Simulation summary

amorphous Si3N4 bearing 4.3 fluorine atoms and 4.3 NH groups per square nanometer, bis(cyclopentadienyl)ruthenium adsorbed, 1.16 nm² cell / r2SCAN+rVV10 (remark: one patch of a glass that a learned potential made; the slab has a lower form) / shortest distance from the molecule's Ru to the surface's H: 2.76 Å / net Bader charge of the adsorbed molecule: 0.03 e